Computed values

formula; system; method; remark; lower limit of the common logarithm of the Mo(110)-to-Si3N4 uptake-rate ratio at 150 °C; lower limit of the common logarithm of the Mo(110)-to-Si3N4 uptake-rate ratio at 250 °C; lower limit of the common logarithm of the Mo(110)-to-Si3N4 uptake-rate ratio at 350 °C; upper estimate of log10 of the uptake rate on Mo(110) relative to Si3N4 at 150 °C; upper estimate of log10 of the uptake rate on Mo(110) relative to Si3N4 at 250 °C; upper estimate of log10 of the uptake rate on Mo(110) relative to Si3N4 at 350 °C
bare Mo(110) versus amorphous Si3N4 with 4.3 NH2 and 4.3 NH per nm²; initial uptake of Mo(C6H6)2 with no inhibitor, precursor pressure at the surface 10 Pa; transition-state theory on r²SCAN+rVV10 (no better than guessing on published processes); "this method missed its lab check on sticking probabilities; first steps on ideal surfaces, not a film's selectivity; one patch of a glass that a learned potential made; the limits are for a further step that takes 1 s or no time; the slab has a lower form; this approach missed its lab check on selectivity; uptake on Mo(110) may be too high; uptake on Si3N4 may be too low"; 16.8; 14.5; 13.0; 20.4; 17.4; 15.2